Crystal	Space group	System	Functional	Remark	Calculated band gap [eV]	observed
AlPO4 (aluminium orthophosphate)	F-43m	using the AlVO4 cell parameters	TASK	-	7.13	unstrained AlPO4 (phase not stated): optical gap = 8.1 eV
LaSr	P4/nmm	using the CaLa cell parameters	HSE06	-	0.00	-
Nb2O5	Pmmn	-	r2SCAN+D3(BJ)	-	2.73	Nb2O5 (phase not stated): band gap = 3.49 eV (approximate)
CaMgTe2	P4/mmm	-	HSE06	-	0.76	-
CaF2-type cobalt disilicide	-	-	AM05	-	0.00	-
CsAgCaTe2	I-4m2	-	HSEsol	-	2.44	-
MoLi3O3F3	R3	biaxially strained by +1% in the (0001) plane	r2SCAN	-	4.45	-
Ni2SnO4	Fd-3m	-	PBEsol+U	not the ground state	0.96	-
AgKSiF6	P312	-	HSE06	-	5.37	-
PbSi2	P2/m	on the lattice of SnSi2	TASK	-	0.00	-
Al3In4P6Sb	Cm	[001], [010] shear strain component = +3%	evGW@r2SCAN	-	1.98	-
AlCa4As	P4/mmm	-	HSE06	-	0.00	-
ordered MgS0.5Te0.5	R3m	-	HSE06	-	2.32	-
ZnAu2SiSe2Te2	C2	-	B3LYP	-	2.39	-
PtSBr2	P21/m	-2% biaxial strain in the (100) plane	HISS	-	2.56	-
BaZrF6 (barium fluorozirconate)	Fm-3m	using the SrZrF6 cell parameters	DD-RSH-CAM	-	13.56	-
SiC (carborundum)	P-6m2	under uniaxial strain of -3% in the [0001] direction	evGW0@r2SCAN	-	2.46	unstrained SiC (hexagonal, c = 1.5117 nm, P63mc): band gap = 2.86 eV (300 K)
La2LuO3	P-3m1	-	HSEsol+SOC	-	0.00	-
Cu8Ag	I4/mmm	-	HSE06	-	0.00	-
Cd4MgAgLa	P4/mmm	-	r2SCAN	-	0.00	-
ordered GaP0.8As0.2	Imm2	using the Al5P4As cell parameters	r2SCAN	-	1.72	unstrained GaP0.8As0.2 (alloy, F-43m): band gap = 2.06 eV (polycrystal, indirect, photovoltaic and luminescence)
BaSO3 (barium sulphite)	P2_1/m	-	LAK	-	4.96	-
Al4Au4TiZr3	C2/m	-	PBEsol	-	0.00	-
Zn3S2Se	R3m	-	DD-r2SCANH	-	3.10	-